Calculated properties

| Formula | Space group | Functional | Mean Bader basin volume (Ti) [Å³] | Mean Bader basin volume (Cu) [Å³] | Mean Bader basin volume (Ga) [Å³] |
|---|---|---|---|---|---|
| GaCuTi | Cmcm, #63 | r2SCAN meta-GGA | 11.2 | 14.1 | 16.9 |